Computed values

cobalt silicide (Co5Si3) (Cmmm)
functional: r2SCAN
magnetization M: 0.17 μ_B/atom

Eu-In compound EuIn2 (Imma)
functional: PBEsol
magnetization M: 2.38 μ_B/atom

Mn-Ni-Ga compound MnNi3Ga2 (P-3m1), (10-10)-oriented surface, 7.0 Å film
functional: HSE06
remark: doubtful: the cells may be in different spin or electronic states, so their differences needn't come from the stated change
magnetization M: 0.92 μ_B/atom

Gd-Pd-In compound GdPd2In (Fm-3m), (110)-oriented surface, 7.1 Å film
functional: HISS
magnetization M: 1.84 μ_B/atom

TiCo2 (Pnma)
functional: PBEsol
magnetization M: 0.20 μ_B/atom

manganese gold carbide (Mn2AuC) (R-3m)
functional: HSE03
magnetization M: 1.46 μ_B/atom

Zr-Ni-Pt compound ZrNiPt7 (Fmm2)
functional: PBEsol
magnetization M: 0.06 μ_B/atom

Mn-Zn-Ga compound MnZn4Ga8 (Immm)
functional: PBEsol
magnetization M: 0.14 μ_B/atom

potassium hexafluoroiridate(V) (R-3m), (11-20)-oriented surface, 11.4 Å film
functional: r2SCAN
magnetization M: 0.25 μ_B/atom

Fe-Pt compound Fe5Pt (R-3m), (11-20)-oriented surface, 5.8 Å film
functional: r2SCAN
remark: not the ground state
magnetization M: 2.66 μ_B/atom

Mn-Pd-Ga compound MnPd2Ga (I4/mmm)
functional: HSE06
magnetization M: 1.15 μ_B/atom

Zr5VRu4 (P4/mmm), (110) surface, 6.8 Å film
functional: PBEsol
remark: doubtful
magnetization M: 0.13 μ_B/atom

NbCrTe5 (P21/m), (010) surface, 9.6 Å film
functional: HSE06
magnetization M: 0.37 μ_B/atom

Co-Pt-Cu compound CoPtCu2 (I4/mmm), (100)-oriented surface, 5.5 Å film
functional: PBEsol
magnetization M: 0.54 μ_B/atom

NpAsTe (P4/nmm)
functional: r2SCAN
magnetization M: 1.18 μ_B/atom

europium dihydride(001) (Pnma), 6.9 Å film
functional: PBEsol
magnetization M: 2.33 μ_B/atom